First-principles data

| Compound | Symmetry | Case | Functional | Result |
|---|---|---|---|---|
| K<sub>4</sub>CdAs<sub>2</sub> | No. 166 | - | DFT (r2SCAN) | net magnetic moment μ 0.00 μ_B/atom |
| Sc6GeS3 | P21/m | (10-3) surface | r²SCAN+rVV10 | work function 3.24 eV |
| InAl<sub>3</sub>N<sub>4</sub> | No. 8 | - | hybrid DFT (HSE06) | theoretical min. direct gap 3.50 eV; theoretical E<sub>g</sub>^SOC 3.50 eV |
| Y<sub>6</sub>GeTe<sub>5</sub> | No. 164 | - | r²SCAN+D4 | shear modulus 33 GPa; elastic modulus 84 GPa |
| Zn<sub>4</sub>Ti<sub>3</sub>Ge<sub>3</sub>O<sub>16</sub> | No. 2 | - | DFT (r2SCAN) | bulk modulus K 155 GPa |
| LiNiAl<sub>2</sub> | No. 225 | - | DFT (r2SCAN) | shear modulus 81 GPa; elastic modulus 197 GPa |
| Ag7Mn6PoF42 | P-1 | - | r²SCAN+U | net magnetic moment μ 0.00 μ_B/atom |
| AlV(P2O7)2 | P21 | - | PBE0 | theoretical band gap E<sub>g</sub> 3.06 eV |